Crystal & Space group & Case & Method & Remark & γ$_{surf}$ [J/m2] \\
\hline
(111) Fe$_{3}$Ag surface & Pm$\bar{3}$m & - & r²SCAN & - & 1.75 \\
BaCu & P63/mmc & (0001) surface & r2SCAN+rVV10 & - & 0.32 \\
(10$\bar{1}$) Sr$_{2}$GeS$_{4}$ surface & P2$_{1}$/m & - & r²SCAN & - & 0.32 \\
K3TbCl6 & P21/c & (011) surface & r²SCAN & - & 0.22 \\
(010) ZrGe surface & Cmcm & - & r²SCAN & - & 1.18 \\
(1$\bar{1}$0) SrCaYBiO$_{6}$ surface & P$\bar{1}$ & - & r²SCAN & - & 1.17 \\
(112) Y$_{2}$CoAl$_{8}$ surface & P4/mmm & no spin & r²SCAN & - & 1.45 \\
(011) SrZnGa surface & Imm2 & - & r²SCAN & - & 0.57 \\
(01$\bar{1}$2) EuGe2-type CaSi$_{2}$ surface & - & - & r2SCAN+rVV10 & - & 1.02 \\
(001) Sc$_{7}$Sn$_{3}$N$_{2}$ surface & I4/mmm & - & r²SCAN & - & 0.67 \\
(210) AgCu$_{2}$SbS$_{4}$ surface & Pmn2$_{1}$ & - & r²SCAN & - & 0.30 \\
(103) Ta$_{5}$Mn$_{3}$ surface & P4/mmm & no spin & r²SCAN & - & 3.15 \\
(100) Nb$_{3}$Sb$_{2}$Te$_{5}$ surface & I$\bar{4}$3m & - & r²SCAN & - & 1.06 \\
(30$\bar{1}$) Cu$_{2}$ZnSiSe$_{2}$S$_{2}$ surface & C2 & - & r2SCAN+rVV10 & - & 0.66 \\
Cu2BeGeTe4 & I-4 & (213) surface & r2SCAN+rVV10 & may be polar & 0.61 \\
(010) FeNiAl$_{5}$ surface & Amm2 & no spin & r²SCAN & - & 1.60 \\